Calculated properties

Q: What does DFT-r2SCAN give for a neutral C monovacancy in C2SbSc3 (P6_3/mmc) (36-site supercell)?
A: The density of states within about 0.4 eV of the Fermi level is 0.357 states/eV per atom.

Q: What does AM05 give for Ge2Nb2Si4W (C2) (remark: doubtful: it includes the strain energy of another functional's geometry)?
A: The formation energy is -0.50 eV per atom.

Task: estimate the DFT-r2SCAN result for BaMn2PAs (I4mm).
Answer: spin polarisation near the Fermi level 6.11 % and largest spin moment on one atom 2.957 μB

Q: What does DFT-r2SCAN give for AuBr2ClRb4 (P2/m)?
A: The mean distance from Rb to its 6 nearest neighbours is 3.430 Å.

Task: estimate the DFT-PBEsol result for LaSc2In3 (P4/mmm).
Answer: elastic constant C33 90.73 GPa, elastic constant C44 56.35 GPa and Poisson's ratio (Hill average) 0.316

Q: What does AM05 give for a neutral Sb-on-P antisite in Al3P2Sb (Imm2) (54-atom simulation cell, with respect to the elemental phases) (remark: doubtful: it includes the strain energy of another functional's geometry)?
A: The formation energy is 1.17 eV.

Task: estimate the WC result for RhGe (Pnma).
Answer: density of states within about 0.2 eV of the Fermi level 0.482 states/eV per atom

Task: estimate the AM05 result for a neutral native Li interstitial in Ag3I4Li (I-42m) (32-atom simulation cell, with respect to the elemental phases) (remark: doubtful: it includes the strain energy of another functional's geometry).
Answer: formation energy 0.41 eV

Task: estimate the rVV10 result for the (001) Ca3CuRh surface (Pmmn) (6.5 Å thick layer).
Answer: work function 3.58 eV

Task: estimate the rev-vdW-DF2+U+SOC result for O6Ta2V (C2/m).
Answer: magnetic moment 0.33 μB per atom

Task: estimate the DFT-PBEsol result for a thin (110)-oriented layer of Fe2RhZr3 (thickness ≈ 9 Å, indexed as {110} in the underlying cubic cell).
Answer: density of states within about 0.2 eV of the Fermi level 0.764 states/eV per atom and largest spin moment on one atom 0.000 μB

Task: estimate the DFT-r2SCAN result for H2SSeY2 (P-3m1).
Answer: volume 15.9 Å³ per atom

Q: What does BEEF-vdW give for Sb at the W position in AlO4W (C2/m) (site fraction 1/6) (remark: doubtful: it includes the strain energy of another functional's geometry)?
A: The substitution energy is 2.68 eV.

Task: estimate the DFT-PBEsol result for BaRuO3 (Imma) (remark: doubtful).
Answer: largest spin moment on one atom 1.057 μB

Q: What does r²SCAN+D3(BJ) give for AlIrMgRh (F-43m)?
A: The density of states within about 0.4 eV of the Fermi level is 0.279 states/eV per atom.

Q: What does DFT-r2SCAN give for Ba4IrO6 (R-3c)?
A: The lattice constant a is 10.25 Å and the lattice constant c is 12.62 Å.